bare Co(0001), surface Co atom (bonded to H and 9 Co, and to P of the adsorbate; 0.1 Å above the adsorbate-free surface's top heavy atom) beside intact adsorbed PH3, coverage 1.19 per nm² by PBEsol ΔSCF on r2SCAN+rVV10 geometries (remark: its lab check passed, but had no case like this; at best metastable, as a reacted form is lower; about the mean of a spin-split line) → core-level Co 2p3/2 binding-energy shift (relative to the substrate's own line) 0.00 eV